First-principles data

When MgIrIn$_{4}$ in I4/mcm is calculated with DFT (r2SCAN), the colour CIELAB (L*) is 77, the colour CIELAB (a*) is -2, the colour CIELAB (b*) is -3 and the colour CIELAB (C*) is 4.
We ran DFT (r2SCAN) on ScRh2Sb in P4/mmm and found that its colour CIELAB (L*) is 77, its colour CIELAB (a*) is -1, its colour CIELAB (b*) is 4 and its colour CIELAB (C*) is 4.
When Ag$_{2}$Au$_{3}$In in Cmmm is calculated with DFT (r2SCAN), the colour CIELAB (L*) is 90, the colour CIELAB (a*) is -3, the colour CIELAB (b*) is 8 and the colour CIELAB (C*) is 9.
We ran DFT (r2SCAN) on Ag$_{3}$ZnGa$_{3}$ in P6$_{3}$/m and found that its colour CIELAB (L*) is 92, its colour CIELAB (a*) is 0.00, its colour CIELAB (b*) is 0.00 and its colour CIELAB (C*) is 0.00.